HSE gives V_O near the a-Al2O3/β-Ga2O3(-201) interface (3.1 Å into the β-Ga2O3 from interface 2, at a site bonded to 3 Ga) (remark: one site in one model; this method missed its lab check) a Fermi-level position of the +2/0 charge-state crossover above the β-Ga2O3 VBM of 3.35 eV, a transition level below conduction band of β-Ga2O3 (+2/0) of 0.84 eV, an Et − Ev (+2/0), a-Al2O3 of 2.65 eV and a depth of the (+2/0) defect level below the conduction band edge of amorphous Al2O3 of 2.79 eV.